Calculated properties

[r2SCAN with HSE06 band edges] tetragonal yttrium oxyfluoride, vanadium substitutional on yttrium: number of unpaired electrons in the -4 charge state = 4
[r2SCAN with HSE06 band edges] LaV₂O₉I (Pbcm), Ni_{V} center, Wyckoff 4c, x = 0.47, y = 0.25, z = 0: number of unpaired electrons in the +1 charge state = 2
[r2SCAN with HSE06 band edges] brannerite-type zinc metavanadate, Si_{V} center: number of unpaired electrons in the +1 charge state = 0.00
[r2SCAN with HSE06 band edges] Na2Ta4O11 (R-3c), Ta vacancy, site 6b at 0 0 0: number of unpaired electrons in the +3 charge state = 2
[r2SCAN with HSE06 band edges] scheelite lanthanum niobate, Nb_{La} center: number of unpaired electrons in the -2 charge state = 2